DFT results

optB88-vdW//rev-vdW-DF2 gives the Al(C2H5)F adsorbate on the Al/Rh-terminated RhAl(110) facet (remark: the same calculation in rev-vdW-DF2 missed its lab check) a formation energy (against Al(s), CH4(g), HF(g) and H2(g)) of -2.00 eV. ωB97X-D3(BJ) predicts that the transition state of the gas-phase reaction Hf(CH3O)3Cp + C6H5OH → Hf(OC6H5)(CH3O)3 + CpH (singlet path; second reactant: a molecular model of a phenolic hydroxyl; surface modeled: an oxidised carbon mask, or a resist) has a Hf-C distance (breaking bond) of 2.67 Å, a Hf-C Mayer bond order (breaking bond) of 0.57, a H-O distance (breaking bond) of 1.32 Å, a H-O Mayer bond order (breaking bond) of 0.30, a Hf-O distance (forming bond) of 2.14 Å and a Hf-O Mayer bond order (forming bond) of 0.52. r2SCAN+rVV10 predicts that the etch step *RuF3 + *F → RuF4(g) (the Ru is an adatom, and takes F from the terrace) on Ru(0001) with a terrace F density of 1.0 per nm² (1.01 nm² cell) (remark: not checked against measurements; a higher saddle may lie on the way; the open-shell product is less sure) has an overall barrier (largest rise from any state to a later one, desorption included) of 4.55 eV. transition-state theory on r2SCAN+rVV10 with RPBE's prefactor predicts that a single Mo adatom on Co(0001) with 0.25 ML Ag substituted into the top layer (remark: not checked against measurements; functionals disagree on its spin; the added element's arrangement is assumed) has a rate per path of hopping in the easiest direction (25 °C) of 2.9 s⁻¹, a rate per path of hopping in the easiest direction (100 °C) of 870 s⁻¹, a rate per path of hopping in the easiest direction (250 °C) of 590000 s⁻¹ and a rate per path of hopping in the easiest direction (400 °C) of 2.2e+07 s⁻¹. r2SCAN-D4//ωB97X-D3(BJ) predicts that electron-impact ion-pair formation from gas-phase Co(CO)2(NO)(N2) producing Co(CO)(NO)(N2)⁻ and CO⁺ (remark: not checked against measurements; the double hybrid and the other functionals disagree) has a thermochemical threshold energy at 0 K of 13.71 eV. DFT-HSE06 gives S-decorated O vacancy near the interface of amorphous HfO2 on amorphous In2O3 (2.0 Å into the amorphous HfO2 from interface 1) (remark: one site in one model) a net spin moment (charge state +1) of 1 μB, a length of the S atom's shortest bond, to Hf (charge state +1) of 2.617 Å, an intrinsic atomic orbital (IAO) charge of the S atom (charge state +1) of -0.24 e and a largest Hirshfeld spin of one atom, on S (charge state +1) of 0.51 μB. LC-ωPBE-D3(BJ)/SMD//B3LYP-D4 gives the aqueous reaction HCl + Si(OH)2(OSiH3)2 → SiH3(OH) + SiCl(OH)2(OSiH3) (undissociated molecules at 1 mol/L in pure water, no explicit solvent) (remark: checked against only a few measurements) a Gibbs energy of reaction at 25 °C of 18.3 kJ/mol. DFT-PBEsol gives In-doped wurtzite AlN with In on 50% of cation sites (stress-free, one quasi-random Al24In24N48 cell, single domain) (remark: not checked against measurements) a piezoelectric constant e33 of 1.28 C/m², a piezoelectric constant e31 of -0.59 C/m², a piezoelectric constant e15 of -0.40 C/m² and a piezoelectric constant e31,f of a clamped film of -1.03 C/m². CCSD(T)//ωB97X-D3(BJ) predicts that the gas-phase oxidative addition Ir(C2H4)Cp + H2O → IrH(C2H4)Cp(OH) (remark: the same calculation in ωB97M-V missed its lab check on transition metals' reaction enthalpies) has a reaction enthalpy at 298 K of -83.4 kJ/mol. transition-state theory on ωB97M-V//r2SCAN+rVV10 gives the reaction Hf-N-H* + SiH2I2 → Hf-N-SiH2I* + HI (next cycle's ligand exchange; following N-H* + HfCl4 → N-HfCl3* + HCl and then N-HfCl3* + NH3 → N-HfCl2(NH2)* + HCl and then N-HfCl2(NH2)* + NH3 → N-HfCl(NH2)2* + HCl and then N-HfCl(NH2)2* + NH3 → N-Hf(NH2)3* + HCl; the grafted Hf is bonded to one N and two NH2 of the surface) on β-Si3N4 (0001) surface with NH2 and NH densities of 6.0 and 6.0 nm⁻², respectively (1.50 nm² cell) (remark: r2SCAN+rVV10 missed its lab check on barriers; a higher saddle may lie on the way) a log10 of the rate constant of crossing the barrier in s⁻¹ (from the adsorbed state, 100 °C) of -8.8, a log10 of the rate constant of crossing the barrier in s⁻¹ (from the adsorbed state, 200 °C) of -4.2, a log10 of the rate constant of crossing the barrier in s⁻¹ (from the adsorbed state, 300 °C) of -1.2 and a log10 of the rate constant of crossing the barrier in s⁻¹ (from the adsorbed state, 400 °C) of 0.8. harmonic transition-state theory on RPBE//rev-vdW-DF2 gives (CH3)3CNH* → (CH3)3CN* + H* on the Mo/Si-terminated (110) surface of tetragonal MoSi2 a log10 of the forward rate constant in s⁻¹ (200 °C) of 6.1, a log10 of the forward rate constant in s⁻¹ (300 °C) of 7.4, a log10 of the forward rate constant in s⁻¹ (400 °C) of 8.3 and a log10 of the backward rate constant in s⁻¹ (300 °C, per site at unit coverages) of 0.5. PBEsol ΔSCF on r2SCAN+rVV10 geometries gives a C atom (in C4F3; bonded to 2 C, and to Si and Ti of the surface) of reacted hexafluorobutadiene (split into C4F3 (on Si and Ti) and 3 × F (on Ti)) on bare (001) surface of C54-TiSi2 (coverage 0.64 per nm²) (remark: not checked against measurements; the thin slab distorts; the surface is metastable, as it has a lower form; other products may be lower) a core-level C 1s binding-energy shift (relative to C bonded to 2 C and F in gaseous C4F6, after adding the adsorbate-free surface's work function) of -6.47 eV. transition-state theory on HSE06-D3(BJ)//r2SCAN+rVV10 gives the reaction N-H* + SiHCl3 → N-SiHCl2* + HCl on amorphous Si2N2O functionalized with NH2 at 1.7/nm², OH at 3.4/nm² and NH at 3.4/nm² (1.18 nm² cell, gas at 10 Pa) (remark: r2SCAN+rVV10 missed its lab check on sticking probabilities; includes a surface proton's move; its edge-sharing tetrahedra may be unusually reactive; one patch of a glass that a learned potential made; the slab has a lower form; with estimated vibrations) a log10 of the rate constant of the reaction from the adsorbed state in s⁻¹ (250 °C) of 8.0. DFT-r2SCAN predicts that the Σ3 (110) twist grain boundary in fcc Ag (remark: this method missed its lab check; a lower structure may exist) has a grain boundary energy of 0.451 J/m² and an excess volume per area of 0.37 Å. ωB97M-V//r2SCAN+rVV10 predicts that the etch step HF(g) → F (on 2 Sr) + H (on 1 O) (HF splitting its H-F bond, starting over Sr and O) on pristine SrO-terminated (001) facet of SrTiO3 in its tetragonal phase (1.21 nm² cell) (remark: not checked against measurements) has a reaction energy (from the separated reactants to the product) of -2.27 eV. DFT-r2SCAN predicts that Ag at the Σ9 (111)/(-1-15) asymmetric [1-10] tilt boundary of an fcc Cu bicrystal (substituting on the most open Cu site, one solute atom per 1.00 nm²) (remark: this method missed its lab check) has a segregation energy from a substitutional site in bulk Cu (negative if bound) of -0.44 eV.